formula	space group	case	functional	remark	result
alpha-quartz SiO2	P3221	C on O's site, charge -1, spin 1/2, about C1 symmetry, nucleus: O with 2 Si at 1.60 to 1.65 Å, 2.81 Å from the atom with the most spin	r2SCAN on HSE06 geometries	in a test radical the isotropic part was over 25% off the all-electron value	isotropic ¹⁷O hyperfine coupling a -9.31 MHz; axial ¹⁷O hyperfine coupling b (A∥ = a + 2b) -5.37 MHz
a-InGaZnO4 with OH coverage of 6.9 nm⁻²	-	Cl atom (bonded to Si; one of 2 alike) of intact adsorbed Si2Cl6, coverage 0.86 per nm²	r2SCAN ΔSCF on r2SCAN+rVV10 geometries	not checked against measurements; one small patch, and a learned potential made the glass; the surface is metastable, as it has a lower form; at best metastable, as a reacted form is lower; a bond of the surface opens	core-level Cl 2p3/2 binding-energy shift (relative to Cl bonded to Si in gaseous Si2Cl6) -1.94 eV; initial-state part of the Cl 2p3/2 shift (relative to Cl bonded to Si in gaseous Si2Cl6) -0.92 eV; final-state (screening) part of the Cl 2p3/2 shift (relative to Cl bonded to Si in gaseous Si2Cl6) -1.02 eV